First-principles data

W solute at the Σ5(310)[001] STGB in fcc Rh (solute concentration at the boundary of 1 atom/0.91 nm²) was studied in RPBE (remark: the same calculation in r2SCAN missed its lab check), where its segregation energy from a substitutional site in bulk Rh (negative if bound) (most stable site) equals -0.20 eV.